Formula & Symmetry & Case & Method & Average DOS within approximately ±0.2 eV of the Fermi level [states/eV per atom] \\
\hline
TaNbSe$_{2}$Te$_{2}$ & Cm, #8 & 2D slab, 1 layer & LDA & 0.857 \\